DFT results

| Crystal | Space group | Case | Functional | Remark | E<sub>form</sub> [eV atom⁻¹] | measured |
|---|---|---|---|---|---|---|
| Ca<sub>2</sub>TiMnO<sub>6</sub> | P4/mmm, No. 123 | - | PBEsol | - | -2.8 | - |
| Sb<sub>2</sub>SeTe<sub>2</sub> | Pm, No. 6 | 2D sheet, 1L | LDA | doubtful: it includes the strain energy of another functional's geometry | -0.1 | - |
| Li3Cu | Pm-3m | - | PBE | - | 0.0 | - |
| fergusonite YNbO<sub>4</sub> | C2/c, No. 15 | - | SevenNet-0 (machine-learned potential) | - | -3.1 | - |
| Pt<sub>6</sub>GeGa<sub>2</sub> | P-6, No. 174 | - | SCAN | doubtful: it includes the strain energy of another functional's geometry | -0.4 | - |
| Sn<sub>3</sub>GeS<sub>6</sub>Se<sub>2</sub> | P1, No. 1 | - | r2SCAN | - | -0.4 | - |
| Mg2ZnO3 | C2/m | - | MACE-MPA-0 (machine-learned potential) | - | -2.4 | - |
| KTiSn<sub>2</sub>O<sub>6</sub> | Amm2, No. 38 | - | LDA | doubtful: it includes the strain energy of another functional's geometry | -2.1 | - |
| HfZrTi<sub>2</sub>O<sub>8</sub> | P2, No. 3 | - | MACE-MPA-0 (machine-learned potential) | - | -3.4 | - |
| GeSb<sub>2</sub>STe<sub>3</sub> | R3m, No. 160 | - | LDA+SOC | doubtful: it includes the strain energy of another functional's geometry | -0.1 | - |
| BC2N | P2221 | - | MACE-MPA-0 (machine-learned potential) | - | -0.2 | - |
| alpha-quartz SiO<sub>2</sub> | - | - | PBEsol | - | -2.9 | formation enthalpy -911.5 kJ/mol (low-temperature quartz, 298 K) |
| Ti<sub>2</sub>Ni<sub>2</sub>SiGe | Pmn2<sub>1</sub>, No. 31 | - | SevenNet-l3i5 (machine-learned potential) | - | -0.8 | - |
| ZnCdCu<sub>2</sub>F<sub>8</sub> | I422, No. 97 | - | PBE | - | -1.8 | - |
| VCrB<sub>4</sub> | Immm, No. 71 | - | MACE-MPA-0 (machine-learned potential) | - | -0.5 | - |
| ordered Zr<sub>0.5</sub>Ti<sub>0.5</sub>O<sub>2</sub> | C2/m, No. 12 | - | LDA | doubtful: it includes the strain energy of another functional's geometry | -3.5 | ZrTiO4 (Pbcn): formation enthalpy -2024.1 kJ/mol (298 K) |
| GaAlSiO<sub>5</sub> | Pc, No. 7 | - | PBE | - | -2.5 | - |
| HfSi<sub>2</sub>N<sub>4</sub> | Pm, No. 6 | - | PBE | - | -1.1 | - |
| ordered MgS<sub>0.5</sub>Se<sub>0.5</sub> | R-3m, No. 166 | - | RPBE | - | -1.3 | - |
| BN | P-6m2, No. 187 | - | SevenNet-0 (machine-learned potential) | doubtful: it includes the strain energy of another functional's geometry | -1.3 | BN (hexagonal (h-BN), P63/mmc): formation enthalpy -251 kJ/mol (298 K) |
| Li<sub>7</sub>Ag<sub>2</sub>N<sub>3</sub> | R-3m, No. 166 | - | PET-MAD-S 1.6 (machine-learned potential) | - | -0.3 | - |
| 2-MnP<sub>4</sub> | - | - | MACE-MPA-0 (machine-learned potential) | - | -0.4 | - |
| Li<sub>4</sub>SiO<sub>4</sub> | Cmcm, No. 63 | - | LAK | - | -2.6 | Li4SiO4 (P21/m): formation enthalpy -552.5 kcal/mol, or -2.662 eV/atom (298 K) |
| W<sub>2</sub>MoSiGe<sub>5</sub> | C2, No. 5 | - | revTPSS | doubtful: it includes the strain energy of another functional's geometry | -0.2 | - |
| SnPtS<sub>4</sub> | C2/m, No. 12 | 2D sheet, 1L | LDA | - | -0.5 | - |
| ordered Sn<sub>0.125</sub>Ge<sub>0.25</sub>Si<sub>0.625</sub> | Amm2, No. 38 | - | PBEsol | - | 0.1 | - |
| Zn3S2Se | P3m1 | - | PBEsol | - | -0.8 | - |
| Pb6S5Se | C2/m | - | PBEsol | - | -0.5 | - |
| BaFe<sub>2</sub>P<sub>2</sub>O<sub>8</sub> | P-1, No. 2 | - | PBE | - | -2.1 | - |
| MnReGe2 | P21 | - | SevenNet-l3i5 (machine-learned potential) | - | -0.1 | - |
| Sr<sub>2</sub>N | R-3m, No. 166 | - | MACE-MPA-0 (machine-learned potential) | - | -0.6 | - |
| ScInO<sub>3</sub> | R3c, No. 161 | - | vdW-DF-cx | doubtful: it includes the strain energy of another functional's geometry | -2.7 | - |